Simulation summary

Q: What does DFT-PBEsol give for AlCs₂Te₄V in C2, #5?
A: The magnetization M is 0.25 μB/atom.

Q: What does TASK give for MgCr2SnO6 in R3?
A: The magnetization M is 0.60 μB/atom.

Q: What does MS1 give for Fe₃Ni₂Pt in Cmmm, #65?
A: The magnetization M is 1.70 μB/atom.

Q: What does DFT (LDA) give for Al₂MnPb in I4/mmm, #139?
A: The magnetization M is 0.83 μB/atom.